Within PET-MAD (a learned potential, unrelaxed), Ga_Si at the a-Ti0.50(Si,Ge)0.50/Si0.5Ge0.5 contact (sample 3, plane 1, site 1, neighbors: 1 Ti, 1 Ge, 2 Si) is found to have a segregation energy relative to the bulk of 0.112 eV.
the O/Ir(111) system at an applied strain of +4.5% was studied in r2SCAN (our DFT code, free layers: 2, k points: 12, layers: 4), where its adsorption energy E_ads of O at 1/4 monolayer equals -2.33 eV, its work function change at 1/4 ML equals -0.064 eV and its ν_⊥(O) at 1/4 ML equals 407 cm^-1.
Within a tunnelling model on r2SCAN (VASP, relaxed), Si-site Se at the junction of amorphous Co0.50Si0.50 with Si (sample no. 1, layer 2, site no. 1, local environment: 1 Co, 4 Si) is found to have a log₁₀ of the contact resistance-area product in Ω·cm² of -9.04.
Within a tunnelling model on r2SCAN (VASP, relaxed), the Al-doped a-Ti0.50Si0.50/Si contact (wide-cell sample 7, dopant on Si site 8 in plane 4, with 4 Si neighbors) is found to have a log₁₀ of the contact resistance-area product in Ω·cm² of -9.25.
Within PET-MAD (a learned potential), the Ga jump along O-Sc-O, with Sc replacing Si⁴⁺, at the model C Si(110)/SiO2 interface (around site 1, ∠Si-O-Si = 123° and 144°) is found to have an energy difference for the hop (final minus initial) of 0.223 eV and a migration energy barrier of 0.358 eV.
O adsorbed on monolayer Os on Ir(111) was studied in the mean of r2SCAN and BEEF-vdW, where its adsorption energy E_ads of O at 1/4 monolayer equals -2.52 eV, its work function change at 1/4 ML equals -0.01 eV and its energy of interchanging the first and second layers of the O-covered surface equals 0.047 eV per atom.
the palladium atom migrating along Si(III)-Si(III)-O at the interface of (001)-oriented silicon with SiO2 (model B, entry no. 1, Si-Si distance of 2.26 Å and Si-O-Si angle of 123 degrees) at a strain of +5.0 percent was studied in PET-MAD (a learned potential), where its energy difference for the hop (final minus initial) equals -0.239 eV and its migration energy barrier equals 0.742 eV.
P for Si in plane 2 (site 1, with 2 Ge and 2 Si as neighbours) at a contact of amorphous Ti0.50(Si,Ge)0.50 on Si0.5Ge0.5, sample 15 was studied in PET-MAD (a learned potential, unrelaxed), where its segregation energy relative to the bulk equals -0.425 eV.
Within PET-MAD (a learned potential), oxygen on the (110) face of niobium after a 2-langmuir dose of O2 at 600 K is found to have a chemisorption energy of the last oxygen atoms added of -5.87 eV and a mean adsorption energy of oxygen of -5.80 eV.
Within PET-MAD (a learned potential, unrelaxed), the selenium impurity replacing germanium at site 12, surrounded by 4 Ti and 2 Ge, inside the amorphous Ti0.50(Si,Ge)0.50 film contacting Si0.5Ge0.5 (wide sample 7) is found to have a segregation energy relative to the bulk of -1.99 eV.
oxygen adsorbed on -4%-strained Ru(0001) with a subsurface Rh layer was studied in PET-MAD (a learned potential), where its adsorption energy E_ads of O at 1/4 monolayer equals -3.41 eV, its adsorption energy E_ads of the O added between 1/4 and 1/2 ML equals -3.30 eV, its energy of adsorption of additional oxygen from 1/2 up to 1 monolayer coverage equals -2.17 eV and its ν_⊥(O) at 1/4 ML equals 553 cm^-1.
a Σ13(510) CSL boundary in Mo whose atomic site of small local volume is vacant was studied in PET-MAD (a learned potential, grain ang: 20, relaxed ang: 14), where its average segregation energy per defect equals -2.65 eV, its γ_GB equals 1.67 J/m² and its GB excess volume equals 0.153 Å.
oxygen adsorbed on a Cu bilayer on V(110) at a strain of +2% was studied in BEEF-vdW (Quantum ESPRESSO, free layers: 2, layers: 4) (remark: may be unconverged), where its work function change at 1/4 ML equals 0.52 eV.
a 3-fold supercell of the Σ3(112) molybdenum grain boundary with carbon in interstice 1 and sulfur replacing the host atom at the spacious site was studied in PET-MAD (a learned potential), where its average segregation energy per defect equals -0.834 eV, its γ_GB equals -0.146 J/m² and its GB excess volume equals 0.577 Å.
O2 on Os(0001) precovered with 3/4 ML O under -3% strain was studied in BEEF-vdW (VASP), where its barrier to O2 dissociation equals 1.3 eV, its dissociative chemisorption energy ΔE_diss of O2 equals -1.29 eV and its WF before O2 adsorption equals 6.41 eV.
a Σ11(113) grain boundary in Rh with Si in hole 1 was studied in r2SCAN (VASP, on a learned potential's structure, coarse mesh), where its average segregation energy per defect equals -0.337 eV.
the boron dopant at void site 1, surrounded by 2 Ti and 4 Si atoms, in an amorphous Ti0.50Si0.50 contact layer on silicon (wide sample 8) was studied in r2SCAN (VASP, relaxed), where its segregation energy relative to the bulk equals -0.456 eV, its change in electron barrier height (ΔΦ_B,n) equals 0.0143 eV and its volume change on adding the dopant equals 4.91 Å^3.
Within r2SCAN (VASP), oxygen on -1.5%-strained Fe_ML/Cu(111) is found to have an adsorption energy E_ads of O at 1/4 monolayer of -3.29 eV, an adsorption energy E_ads of the O added between 1/4 and 1/2 ML of -2.43 eV, an energy of adsorption of additional oxygen from 1/2 up to 1 monolayer coverage of -1.56 eV and a ν_⊥(O) at 1/4 ML of 527 cm^-1.
the O/Re(0001) system at an applied strain of -1% was studied in BEEF-vdW (VASP, free layers: 2, layers: 4), where its adsorption energy E_ads of O at 1/4 monolayer equals -3.32 eV and its ν_⊥(O) at 1/4 ML equals 538 cm^-1.
Within PET-MAD (a learned potential), oxygen on +3%-strained Nb_ML/Ir(111) is found to have an adsorption energy E_ads of O at 1/4 monolayer of -5.98 eV, an adsorption energy E_ads of the O added between 1/4 and 1/2 ML of -5.62 eV, an energy of adsorption of additional oxygen from 1/2 up to 1 monolayer coverage of -4.97 eV and a ν_⊥(O) at 1/4 ML of 521 cm^-1.
oxygen adsorbed on -4.5%-strained Mo(110) with a subsurface V layer was studied in PET-MAD (a learned potential), where its adsorption energy E_ads of O at 1/4 monolayer equals -4.92 eV, its adsorption energy E_ads of the O added between 1/4 and 1/2 ML equals -4.48 eV, its energy of adsorption of additional oxygen from 1/2 up to 1 monolayer coverage equals -3.84 eV and its ν_⊥(O) at 1/4 ML equals 520 cm^-1.
Within hybrid DFT (HSE06), Zn hopping along Si¹⁺-O-Si²⁺ at a Si(111)/SiO2 interface, model E (across 14: Si-O-Si 130°) is found to have an E_f (relative to the atom in c-Si) of 0.0234 eV and a migration energy barrier of 1.40 eV.
In substituting for Si in plane 4 (site 4, 4 Si neighbors) at the a-Ti0.50Si0.50/Si interface, sample 3 was studied in r2SCAN (VASP, relaxed, k points: 4, spin orbit: False), where its segregation energy relative to the bulk equals -0.878 eV, its change in electron barrier height (ΔΦ_B,n) equals 0.554 eV and its volume change on adding the dopant equals 8.72 Å^3.
Se hopping along O-Si⁴⁺-O in amorphous SiO2, model B (around 47: Si-O-Si 129° and 137°) at -2.1% strain was studied in PET-MAD (a learned potential), where its energy difference for the hop (final minus initial) equals 1.07 eV and its migration energy barrier equals 1.42 eV.
Within LDA (VASP, on a learned potential's structure), the Cu Σ13(510) GB (structure 2) with two vacancies (one at the loose site, one at the tight site) is found to have an average segregation energy per defect of -1.17 eV and a γ_GB of 1.32 J/m².
a Σ5(210) grain boundary in Cu with S for its tight atom was studied in PET-MAD (a learned potential), where its average segregation energy per defect equals -1.02 eV and its GB excess volume equals 1.28 Å.
the As jump along Si(0)-Si(+1)-O (entry 50, Si-Si distance 2.40 Å, Si-O-Si angle 142°) in model A of the Si(111)-SiO2 interface was studied in PET-MAD (a learned potential), where its E_f (relative to the atom in c-Si) equals 2.29 eV and its energy difference for the hop (final minus initial) equals -1.38 eV.
As for Si in plane 3 (site 1, with 3 Ge and 1 Si as neighbours) at a contact of amorphous Ti0.50(Si,Ge)0.50 on Si0.5Ge0.5, sample 7 was studied in r2SCAN (VASP, relaxed, force limit: 0.01), where its segregation energy relative to the bulk equals -0.566 eV, its change in electron barrier height (ΔΦ_B,n) equals -0.868 eV and its volume change on adding the dopant equals 3.25 Å^3.
the oxidative addition of the H3Si–SnH3 bond to AlCl was studied in ωB97M-V (PySCF), where its insertion barrier ΔE‡ equals 101.94 kJ mol⁻¹, its reaction energy ΔE equals -61.28 kJ mol⁻¹ and its singlet–triplet splitting of the attacking species equals 321.44 kJ mol⁻¹.
the W Σ17(530) GB with interstitial F (site 1), interstitial S (site 3) and a tight-site vacancy was studied in PET-MAD (a learned potential), where its average segregation energy per defect equals -3.27 eV, its γ_GB equals -1.16 J/m² and its GB excess volume equals 1.36 Å.
Within r2SCAN (VASP, relaxed), Se for Si in plane 2 (site 3, with 4 Si as neighbours) at a contact of amorphous Ti0.33Si0.67 on Si, sample 1 is found to have a segregation energy relative to the bulk of -1.73 eV, a change in electron barrier height (ΔΦ_B,n) of -0.259 eV and a volume change on adding the dopant of 10.2 Å^3.
the Si jump along O-Si⁴⁺-O around site 18 (Si-O-Si bond angles of 130° and 127°) in Si(110)/SiO2 interface model D was studied in PET-MAD (a learned potential), where its E_f (relative to the atom in c-Si) equals 3.98 eV and its energy difference for the hop (final minus initial) equals 0.0869 eV.